{"compound": "Y6ScInN8", "space_group": "C2/m", "system": "Ba substituting for Y (site 2 of 3), 1 in 12", "method": "r2SCAN meta-GGA", "remark": "doubtful: the moment doesn't fit the electron count, so bands are partly filled on this k-mesh", "net magnetic moment of the simulation cell (spin only) [μ_B]": 0.887, "largest single-site spin moment (m_max) [μ_B]": 0.106}
{"compound": "MgZnO2", "space_group": "P-4m2", "system": "Au substituting for Mg, 25% Au", "method": "DFT (PBE)", "remark": "doubtful: the moment doesn't fit the electron count, so bands are partly filled on this k-mesh", "net magnetic moment of the simulation cell (spin only) [μ_B]": 0.888, "largest single-site spin moment (m_max) [μ_B]": 0.304}
{"compound": "ordered Ga0.5Al0.5P", "space_group": "#160", "system": "neutral V_Ga defect, 28-atom simulation cell", "method": "r2SCAN meta-GGA", "net magnetic moment of the simulation cell (spin only) [μ_B]": 2.998, "largest single-site spin moment (m_max) [μ_B]": 0.232}
{"compound": "marcasite-type iron diselenide", "system": "Sb_Se defect, substitution level 1/16", "method": "DFT (PBE)", "remark": "doubtful: the moment doesn't fit the electron count, so bands are partly filled on this k-mesh", "net magnetic moment of the simulation cell (spin only) [μ_B]": 0.832, "largest single-site spin moment (m_max) [μ_B]": 0.182}
{"compound": "LiGeNbO5", "space_group": "Pnma", "system": "neutral Li-on-Nb antisite, 32-atom cell", "method": "DFT (PBEsol)", "net magnetic moment of the simulation cell (spin only) [μ_B]": 4, "largest single-site spin moment (m_max) [μ_B]": 1.084}
{"compound": "zinc metavanadate", "space_group": "#5", "system": "Ti_V defect, substitution level 1/8", "method": "DFT (PBE)", "net magnetic moment of the simulation cell (spin only) [μ_B]": 1, "largest single-site spin moment (m_max) [μ_B]": 0.303}
{"compound": "ordered W0.75Mo0.25O3", "space_group": "#75", "system": "neutral V_O defect (site 3 of 6), 32-atom simulation cell", "method": "DFT (PBEsol)", "remark": "doubtful", "net magnetic moment of the simulation cell (spin only) [μ_B]": 0.220, "largest single-site spin moment (m_max) [μ_B]": 0.059}
{"compound": "zinc-blende InP", "space_group": "F-43m", "system": "Ge substituting for In, 1 in 27", "method": "r2SCANh", "remark": "doubtful", "net magnetic moment of the simulation cell (spin only) [μ_B]": 1}
{"compound": "MgZn3O4", "space_group": "P3m1", "system": "neutral Zn vacancy (site 1 of 3), 32-atom cell", "method": "DFT (PBE)", "remark": "doubtful: the moment doesn't fit the electron count, so bands are partly filled on this k-mesh", "net magnetic moment of the simulation cell (spin only) [μ_B]": 1.763, "largest single-site spin moment (m_max) [μ_B]": 0.330}
{"compound": "Sb4S3SeTe2", "system": "neutral V_Te defect (6-fold site) in a sheet, 20-atom simulation cell", "method": "r2SCAN+D3(BJ)", "remark": "doubtful", "net magnetic moment of the simulation cell (spin only) [μ_B]": 0.222, "largest single-site spin moment (m_max) [μ_B]": 0.028}
{"compound": "CaMg3H8", "space_group": "#71", "system": "Ga_Mg defect (site 1 of 2), substitution level 1/6", "method": "WC", "remark": "doubtful", "net magnetic moment of the simulation cell (spin only) [μ_B]": 0.412, "largest single-site spin moment (m_max) [μ_B]": 0.025}
{"compound": "ordered Ge0.9Si0.1", "space_group": "#8", "system": "neutral V_Ge defect (site 6 of 9), 30-atom simulation cell", "method": "DFT-LDA", "remark": "doubtful", "net magnetic moment of the simulation cell (spin only) [μ_B]": 0.000}